DFT results

Cu9In2Sn (P-3m1) by RPBE => calculated band gap 0.0 eV
TiSi2O6 (C222), +2% uniaxial strain along [100] by hybrid DFT (HSE06) => calculated band gap 6.0 eV
Y3CF5 (P-62m) by GW (G0W0@PBE) => calculated band gap 2.3 eV
GeSi3 (P3m1) by PBE0 => calculated band gap 1.8 eV